DFT results

Calculations on the titanium–arsenic complex (TiSi–AsSi) in 4H-SiC (charge-state-specific ground-state geometry) with DFT-r2SCAN (remark: not checked against measurements) yield a relaxation volume in charge state 0 of 9.1 Å^3, a slope of the defect formation energy versus biaxial strain in the (001) plane (tensile positive) for charge state 0 of -276 meV/%, a rate of change of the formation energy with uniaxial-stress tensile strain along [100], q = 0, lowest value over orientations of -126 meV/% and a strain derivative of the defect formation energy for uniaxial stress along [100] (tensile strain positive), charge state 0, maximum over defect orientations of -103 meV/%.

Calculations on the titanium–silicon complex (TiSi–SiN) in beta-Si3N4 (charge-state-specific ground-state geometry) with DD-r2SCAN (remark: not checked against measurements) yield a relaxation volume in charge state 0 of 5.2 Å^3.

Calculations on the nitrogen–beryllium complex (NP–BeIn) in zinc-blende InP (charge-state-specific ground-state geometry) with DFT-r2SCAN (remark: the pair may not be bound) yield a relaxation volume in charge state -1 with the Fermi level at the valence band maximum of -50.6 Å^3, a relaxation volume in charge state -1 with the Fermi level at the conduction band minimum of -64.3 Å^3, a linear strain dependence of the formation energy under in-plane biaxial tension on (001), defect charge -1, Fermi level pinned at the valence band edge of 196 meV/%, a minimum ∂E_form/∂ε over orientations, uniaxial tension along [110] with lateral relaxation, charge state -1, Fermi level at Ev of 86 meV/% and an upper limit over orientations of the formation energy vs. tensile strain slope, uniaxial stress along [110], charge -1, Fermi energy at the valence band edge of 108 meV/%.

With DFT-r2SCAN, we obtain for Br migration by the interstitial mechanism in NiSi (Pnma) (at rest Br takes a site of Si and pushes that atom out, at the highest saddle for diffusion in three dimensions, Br next to 3 Ni and 3 Si, host Si displaced off the lattice sites) (remark: rough, from a coarse k-mesh) a relaxation volume ΔV_rel of 32.0 Å^3.